r2SCAN meta-GGA predicts that an In atom (bonded to 5 O; to 6 O without the defect; 2.64 Å from the defect) at an O vacancy holding two H (charge +2; as one H on metal and a hydroxyl; the missing O was bonded to 2 In and 1 Zn; nearest metals In at 2.0 Å, In at 2.3 Å, Zn at 2.7 Å, Ga at 3.4 Å and Ga at 3.6 Å) in amorphous InGaZnO4 (remark: such values missed their lab check, which had only other elements; a learned potential made the glass; the structure isn't a minimum in HSE06) has a nuclear quadrupole interaction constant C_Q(¹¹⁵In) of 324 MHz and an EFG asymmetry parameter η of 0.64.